DFT results

RPBE//r2SCAN+rVV10 gives a neutral B atom on In's site in clean InP(001)-2×4 with mixed dimers (2.77 nm² cell) (remark: r2SCAN+rVV10 missed its lab check; includes a rearrangement of the surface) a segregation energy from the sixth atomic layer to the second atomic layer (a fourfold site next to one cation) (negative if favourable) of -0.43 eV.